{"compound": "Ti₃Co₂Cu₃", "space_group": "P6̄2m", "method": "DFT (PBEsol)", "volume [Å³/atom]": 13.0}
{"compound": "InGaS₂", "space_group": "I4/mcm", "method": "MACE-MPA-0 (machine-learned potential)", "volume [Å³/atom]": 25.1}
{"compound": "Cd4Mg3ZnO8", "space_group": "P1", "method": "r2SCAN meta-GGA", "volume [Å³/atom]": 13.9}
{"compound": "RbSnCl3", "space_group": "P21/m", "method": "DFT (PBEsol)", "volume [Å³/atom]": 32.2}
{"compound": "Al₃PAs₂", "space_group": "C2/m", "method": "r2SCAN meta-GGA", "volume [Å³/atom]": 17.5}
{"compound": "LaPtI", "space_group": "P3̄m1", "method": "vdW-DF-cx", "volume [Å³/atom]": 32.2}
{"compound": "Li₂IrI₅Br", "space_group": "Cm", "method": "r2SCAN+D3(BJ)", "volume [Å³/atom]": 30.2}
{"compound": "TiNbGe₂Si₂", "space_group": "C2", "method": "MACE-MPA-0 (machine-learned potential)", "volume [Å³/atom]": 15.3}